Computed values

When Pb3SrO4 in Pm-3m is calculated with r²SCAN+rVV10, the ΔH_f is -1.67 eV per atom.

When C40 chromium disilicide in P6_222, #180 (P = 5 GPa) is calculated with HSE06, the calculated E_g (direct) is 1.493 eV. Experiment gives CrSi2 (P6222) at ambient pressure a smallest direct gap of 0.67 eV (optical absorption).

We ran r²SCAN on Ca2PbTe3 in P-3m1, #164 (remark: doubtful) and found that its average electron effective mass is 0.27 m_e.

When Hg2Zn4SeTe5 in P3m1, #156 is calculated with r²SCAN (remark: without LO-TO splitting), the top zone-centre optical mode is 217 cm-1.

We ran PBEsol on NaGaIn2F6 in R-3m and found that its hole eff. mass (directional harmonic avg.) is 1.867 m_e, its Hill-averaged shear modulus G_H is 11.94 GPa, its modulus of elasticity (Hill average) is 33.11 GPa, its Hill-averaged Poisson ratio is 0.387 and its polycrystalline longitudinal sound velocity is 3.631 km s⁻¹.

We ran PET-OMat-S (machine-learned potential) on CoPS (cobalt phosphosulfide) in Pmn2_1, #31 and found that its minimum optical phonon frequency ω_min at the Γ point (imaginary modes negative) is 191.3 cm-1.

We ran MACE-MPA-0 (machine-learned potential) on Ti3V3C5N in P4/mmm, #123 and found that its Hill-averaged shear modulus G_H is 189.3 GPa, its modulus of elasticity (Hill average) is 468.8 GPa, its elastic stiffness constant C11 is 545.7 GPa, its elastic stiffness constant C12 is 230.2 GPa, its elastic stiffness constant C13 is 124.1 GPa and its elastic stiffness constant C33 is 640.3 GPa.

We ran r²SCAN on Rh2Ni2Mg3In in Fmmm, #69 (-1.5% biaxial strain parallel to (100)) and found that its N(E) within ~0.2 eV of E_F is 0.234 states/eV per atom, its strain energy E_s is 3.971 meV/atom and its direction-averaged in-plane stress σ_ip (positive for tension) is -2.851 GPa.

We ran r²SCAN+D3(BJ) on AgNCO in P2_1/m, #11 and found that its ΔH_f is -0.30 eV per atom. Experiment gives it a formation enthalpy of -0.247 eV/atom (cyanate, 298 K).

We ran PET-MAD-S 1.6+D3(BJ) (machine-learned potential) on CdHg5S4Te2 in P3m1, #156 (uniaxial strain ε = +2% along [11-20]) and found that its minimum optical phonon frequency ω_min at the Γ point (imaginary modes negative) is 14.41 cm-1.

We ran PET-OMat-S (machine-learned potential) on IrSnTe in P2_1/c, #14 and found that its average volume per atom is 23.2 Å^3/atom.

When LaNiAuGa in R3m, #160 is calculated with rev-vdW-DF2 (remark: doubtful: it includes the strain energy of another functional's geometry), the ΔH_f is -0.57 eV per atom.